DFT results

compound, space group, case, theory, remark, result
hydroxyl-terminated monoclinic HfO2(-111) with 2.3 terminal and 2.3 bridged OH per nm², -, "band of the C-C stretch of CH bonded to two C (the 2nd highest in wavenumber of 3 such; one mode per cell) at the reacting site after the step OH* + aniline → NHPh* + H2O, cell area 1.3 nm²", PBEsol, the product may have lower forms, bond length averaged over the stretching bonds 1.400 Å
reaction Al(acac)(CH3)* → Al(acac)* + CH3* on Al/Ni-terminated NiAl(110), -, acac: acetylacetonate, harmonic transition-state theory on rev-vdW-DF2, this method missed its lab check on barriers, "log10 of the forward rate constant in s⁻¹ at 200 °C 2.9; log10 of the forward rate constant in s⁻¹ at 300 °C 4.5; log10 of the forward rate constant in s⁻¹ at 400 °C 5.7; log10 of the reverse rate coefficient in s⁻¹ per surface site at 300 °C, for unit coverages of the reacting species 10.3"
amorphous SiO2 with 4.1 OH per nm², -, "tricarbonyl(trimethylenemethane)ruthenium adsorbed on a full inhibitor layer of butyl(dimethylamino)dimethylsilane (bound by SiMe2(nBu)(NMe2) + H* → SiC6H15* + C2H7N; 2.1 per nm²), less one molecule per cell,, 1.45 nm² cell, gas at 10 Pa", transition-state theory on optB88-vdW//r2SCAN+rVV10, not checked against measurements; one patch of a glass that a learned potential made; the slab has a lower form; with estimated vibrations, "log10(equilibrium coverage) of the molecularly adsorbed species at 250 °C, as a fraction of sites and with reactions neglected -6.0"
the gas-phase ion-pair formation e⁻ + SiCl3(NH3) → SiCl2(NH3)⁺ + Cl⁻ + e⁻, -, -, B2GP-PLYP-D3(BJ)//ωB97X-D3(BJ), not checked against measurements, thermodynamic energy threshold E_thr at 0 K 6.44 eV
gas-phase dissociation HfEt(NMe2)⁻ → HfEt⁻ + NMe2, -, -, ωB97M-V//ωB97X-D3(BJ), not checked against measurements; more diffuse functions might bind the anion more, E_diss at 0 K 4.08 eV
clean InP(110), -, "reaction Si2H6(g) → SiH3* + SiH3* (dissociative adsorption; SiH3 goes to the In atom and SiH3 to the P atom) at two top atoms that surface each other across a trough (bare In and bare P), 1.47 nm² cell", transition-state theory on HSE06-D3(BJ)//r2SCAN+rVV10, r2SCAN+rVV10 missed its lab check on barriers, log10 of the reaction rate per free site (s⁻¹) from the gas phase at 1 Torr and 400 °C 0.9; log10 of the reaction rate per free site (s⁻¹) from the gas phase at 1 Torr and 550 °C 1.0; log10 of the reaction rate per free site (s⁻¹) from the gas phase at 1 Torr and 700 °C 1.2; common logarithm of the rate coefficient in s⁻¹ for reaction from the adsorbed state at T = 400 °C 5.5; common logarithm of the rate coefficient in s⁻¹ for reaction from the adsorbed state at T = 550 °C 6.6; common logarithm of the rate coefficient in s⁻¹ for reaction from the adsorbed state at T = 700 °C 7.4
theta-Al2O3, C2/m, "interstitial H next to interstitial H, charge 0, Cs symmetry, local vibrational mode: the 5th highest of 5, a rattling of H2 mixed with its rotation, which is far from harmonic", r2SCAN, may lie within the host's longitudinal optical band, E_kin(atom)/E_kin(mode) for the other of the two H atoms in the defect 0.76; proportion of the vibrational mode's kinetic energy carried by an Al neighbour 1.91 Å away from the H of the defect (greater share of 2 such neighbours) 0.02; fraction of the mode's kinetic energy on an Al atom 1.91 Å from the defect's H (smaller fraction of 2 such atoms) 0.02
(0001) surface of β-Si3N4 with NH2 and NH coverages of 6.0 and 6.0 nm⁻², -, "surface N atom (bonded to 2 H and Si, and to Ga of the adsorbate; donating an H bond to N; level with the adsorbate-free surface's top heavy atom) beside intact adsorbed GaEt3, coverage 0.67 × 10¹⁴ cm⁻²", HSE06 ΔSCF on r2SCAN+rVV10 geometries, "its lab check passed, but had no case like this", "N 1s BE (vs. E_vac of the adsorbate-free surface, one-point calibration to experiment) 402.52 eV; N 1s CLS relative to the substrate component 2.08 eV"
amorphous In-Zn oxide (In:Zn = 1:5), -, "O atom (bonded to 1 In and 3 Zn; 3.17 Å from the defect) at interstitial H (charge -1; as H on metal; nearest metals Zn at 1.7 Å, Zn at 1.7 Å, In at 2.7 Å, In at 3.0 Å and Zn at 3.0 Å)", LAK on r2SCAN geometries, such values missed their lab check; a learned potential made the glass; usually not the lowest form at this charge, ¹⁷O C_Q -0.47 MHz
zinc-blende AlAs, F-43m, Cd(Al), r2SCAN, -, "d_min(Cd–As), q = 0 2.56 Å; displacement of Cd from the lattice site in charge state 0 0.19 Å; d_min(Cd–As), q = -1 2.58 Å; displacement of Cd from the lattice site in charge state -1 0.04 Å"
2H-MoS2, P63/mmc, Y on Mo's site, r2SCAN+rVV10, this charge state isn't settled, yttrium Bader net charge at a total defect charge of -1 1.74 e
"hydrogenated amorphous silicon carbide (a-SiC:H, 42 at.% H, Si40C44H60 cell)", -, "reaction Si-H + NH3 → Si-NH2 + H2 of one molecule with one Si-H bond, minimum encountered when sampling such bonds", r2SCAN on r2SCAN+rVV10 geometries, the same calculation in r2SCAN+rVV10 missed its lab check on reaction energies; the glass is a bond-switching model, "final-state energy relative to the free reactant molecule and pristine glass (by-product in the gas phase, negative if exoergic) -0.30 eV"
amorphous In-Ga-Zn oxide (In:Ga:Zn = 2:1:2), -, "H atom (neighbours Zn at 1.68 Å (which has 4 O), Ga at 1.99 Å (4 O); nearest O at 2.15 and 2.41 Å) with the most spin in its sphere at interstitial H (charge 0; as H on metal; nearest metals Zn at 1.7 Å, Ga at 2.0 Å, In at 2.9 Å, In at 3.0 Å and Ga at 3.2 Å)", LAK on r2SCAN geometries, a learned potential made the glass; the structure isn't a minimum in HSE06; this form is never the stable one in HSE06, Ns↑ − Ns↓ in the atom's PAW sphere 0.197 electrons
bare (110) face of tungsten, -, "reaction Hf(NMe2)4 → Hf(NMe2)3* + NMe2* (Hf(NMe2)4 = tetrakis(dimethylamido)hafnium) at a full inhibitor layer of isopropanol (bound by iPrOH → C3H7O* + ½ H2; 4.0 per nm²), less one molecule per cell,, surface cell area 1.48 nm², p = 10 Pa", transition-state theory on optB88-vdW//r2SCAN+rVV10, "not checked against measurements; a product has no bond to the surface, and might desorb; includes a rearrangement of the surface; the inhibitors move aside, over an unknown barrier; with estimated vibrations", "log10 of the site-normalised net rate (s⁻¹) at 150 °C, parallel reactions not considered -18.2; log10 of the site-normalised net rate (s⁻¹) at 250 °C, parallel reactions not considered -16.0; log10 of the site-normalised net rate (s⁻¹) at 350 °C, parallel reactions not considered -14.6"
"MoO2I2 + CH3OH → MoO(CH3O)(OH)I2 (addition, gas phase)", -, -, PW6B95-D3(BJ)//ωB97X-D3(BJ), not checked against measurements, ΔrH(298 K) -32.4 kJ mol⁻¹
clean (100)-oriented TiN surface, -, "reaction RuCp2 → C10H9Ru* + H* (by C-H scission, with the H going to the surface's N; RuCp2 = bis(cyclopentadienyl)ruthenium) at a full inhibitor layer of acetic acid (bound by AcOH → C2H3O2* + ½ H2; 5.6 per nm²), 1.78 nm² supercell", r2SCAN+rVV10, -, Bader charge on the reacting Ti atom in the transition state 1.98 e; Bader charge on the reacting N atom in the transition state -1.67 e; Bader charge on the reacting C atom in the transition state -0.17 e; Bader charge on the reacting H atom in the transition state 0.41 e
"HfO2 (polar orthorhombic, No. 29) doped with Gd and Nb on 6.25% and 6.25% of the cation sites respectively", -, "σ = 0, single SQS configuration, Hf28Gd2Nb2O64", HSE06 on r2SCAN+rVV10 geometries, not checked against measurements; 4f levels left out, calculated energy gap (counting any defect levels) 4.7 eV
beta-Ga2O3, C2/m, "As on O's site, threefold (two tetrahedral Ga neighbors) O site, charge +1, no free-carrier scattering, 1e20 defects/cm³, averaged over directions", HSE06 (partly with r2SCAN force constants) + T-matrix and Boltzmann transport, the same calculation in r2SCAN missed its lab check on dopants that give free carriers; the defect's scattering is probably a little low, phonon thermal conductivity at 300 K with defect-induced force-constant changes but no mass difference 12.7 W m⁻¹ K⁻¹
a-InGaZnO4 (cooling rate 3 K/ps), -, "O atom (bonded to 2 In and 1 Zn at 1.96 to 2.07 Å), pristine, quenched model 4", LAK on r2SCAN geometries, such values missed their lab check; a learned potential made the glass, ¹⁷O C_Q 4.01 MHz
reaction SeCl(SH)(g) + e⁻ → SeCl⁺(g) + SH⁻(g) + e⁻, -, -, r2SCAN-D4//ωB97X-D3(BJ), not checked against measurements, thermodynamic energy threshold E_thr at 0 K 9.44 eV
ZnEt2 adsorbed on bare monoclinic ZrO2(-111), -, "molecular adsorbate, areal density 0.75 nm⁻²", HSE06-D3//r2SCAN+rVV10, not checked against measurements, Ead (negative values indicate attraction to the surface) -1.67 eV
Y on the Zr sublattice paired with a missing O atom at the 180° ferroelectric domain wall on (100) in polar orthorhombic (Pca2₁) ZrO2, -, "with the tetragonal pattern reversed and the polar layers in register, charge +1, defect at (0, 0, 0) and (-0.25, -0.25, 0.25) of the non-polar parent's cell, 3-fold O site, one defect per 51 Å² of wall", r2SCAN+rVV10, "not checked against measurements; uncorrected for its images' field, which can attract the wall", absolute value of the defect energy difference between the two domains 0.005 eV
"thermal ALD of Ru on Ru(0001) from [RuCl2(CO)3]2, then HCOOH", -, "doses: 10 Pa for 2 s then 100 Pa for 10 s, with 5 s purges", a mean-field microkinetic model on rev-vdW-DF2 (worse than guessing on published processes), "this model missed its lab check; the model has no sink for the precursor's carbon, so any that stays limits growth; unlimited, CVD-like growth from an endless supply of gas, with solid RuO2 favoured", net Ru loading per cycle at T = 300 °C 0.95 atoms/nm²
"Si(100)-(2×1), with one H on each dimer atom", -, "reaction Si-H* + MoOF4 → Si-(MoOF4·H)*, 1.18 nm² cell", r2SCAN+rVV10, this method missed its lab check on barriers, "transition-state level, with the zero of energy at the separated reactants 0.64 eV"
reaction Ni(iPr-dad)2(g) + 2 SiH4(g) → NiSi2(s) + 4 CH3CN(g) + 4 C2H4(g) + 6 H2(g), -, "iPr-dad: 1,4-diisopropyl-1,4-diazabutadiene", ωB97M-V with measured sublimation enthalpies and rev-vdW-DF2's formation energy of the solid, this method missed its lab check, ΔH_rxn(298 K) 3.85 eV
shorted capacitor of polar (Pca21) Hf0.5Zr0.5O2 (001) on W(110) and under Mo(110), -, "8 cation planes thick, ordered alloy, bcc W and bcc Mo strained to fit the film, abrupt single-domain model, polarization counted from cubic fluorite, polarized away from the top interface", PBEsol on r2SCAN+rVV10 geometries, not checked against measurements; sensitive to the k-mesh, "E⊥ in the film (normal to the film plane, negative if opposing P) 0.7 MV/cm"
vacuum-separated Hf0.5Zr0.5O2 (001) slab containing 6 cation planes and constructed from the non-centrosymmetric orthorhombic structure (space group Pca2_1), -, "polar axis c, Hf and Zr in alternate planes, at -3% biaxial strain, with 1 × (OH⁻ added on the positive face and H⁺ added on the negative face) per 25 Å² cell", r2SCAN+rVV10, not checked against measurements, interlayer separation Δz between cation planes 1 and 2 (plane 1 at the positive polar surface) 2.509 Å; interlayer separation Δz between cation planes 2 and 3 (plane 1 at the positive polar surface) 2.580 Å; interlayer separation Δz between cation planes 3 and 4 (plane 1 at the positive polar surface) 2.580 Å; interlayer separation Δz between cation planes 4 and 5 (plane 1 at the positive polar surface) 2.594 Å; interlayer separation Δz between cation planes 5 and 6 (plane 1 at the positive polar surface) 2.571 Å
"In-Ga-Zn oxide (amorphous, 2:1:1 metal atomic ratio)", -, "In atom (bonded to 5 O; 3.88 Å from the defect) (the lower in coupling of 2 such) at an O vacancy holding one H (charge +1; as H on metal; the missing O was bonded to 1 In, 1 Ga and 2 Zn; nearest metals In at 1.9 Å, Zn at 2.0 Å, Zn at 2.1 Å, Ga at 2.2 Å and Ga at 3.6 Å)", LAK on r2SCAN geometries, "such values missed their lab check, which had only other elements; a learned potential made the glass", quadrupole coupling constant C_Q of ¹¹⁵In -281 MHz
rock-salt AlN co-doped with 8.33 at.% Ca and 4.17 at.% Ta (cation basis), -, "σ = 0, single SQS configuration, Al42Ca4Ta2N48", PBEsol, not checked against measurements, lattice constant a 4.145 Å
"reaction SiH2(SiH3)-SiH3 + F⁻ (Si-Si cleavage, aqueous, Si cluster model)", -, "1 further explicit water, etchant at 1 mol/L, associative path", LC-ωPBE-D3(BJ)/SMD//B3LYP-D4, "this method missed its lab check; with so few waters the separated reactants lie too high, so the etchant seems too reactive", "relative Gibbs energy of the pre-reactive complex (25 °C, separated reactants as zero) 25.0 kJ mol⁻¹; Gibbs free energy change at 25 °C from the separated reactants to transition state 1 (Si-F bond-forming step) 33.0 kJ mol⁻¹; Gibbs free energy of the first intermediate (adduct) relative to the separated reactants at 25 °C 23.1 kJ mol⁻¹; free energy of the second transition state (Si–Si bond breaking) with respect to the isolated reactants at 25 °C 77.4 kJ mol⁻¹; ΔG(separated reactants → Int2) at 25 °C, with the bond cleaved and a new substituent on the central atom 74.4 kJ mol⁻¹; Gibbs energy at 25 °C of the third reaction intermediate (bond broken, new group bonded to the center) minus that of the separated reactants 77.4 kJ mol⁻¹"
the gas-phase dissociative electron attachment e⁻ + TeMe(SH) → TeMe + SH⁻, -, -, PBE0-D3(BJ)//ωB97X-D3(BJ), not checked against measurements, thermodynamic energy threshold E_thr at 0 K 0.06 eV
gas-phase protolysis Pt(CH3)3Cp + CH3OH → Pt(CH3O)(CH3)2Cp + CH4, -, -, ωB97M-V//ωB97X-D3(BJ), this method missed its lab check on transition metals' reaction enthalpies, ΔrH(298 K) 25.4 kJ mol⁻¹; ΔG of reaction at 100 °C and 1 bar 41.4 kJ mol⁻¹; ΔG of reaction at 200 °C and 1 bar 45.5 kJ mol⁻¹; ΔG of reaction at 300 °C and 1 bar 49.5 kJ mol⁻¹; ΔG of reaction at 400 °C and 1 bar 53.6 kJ mol⁻¹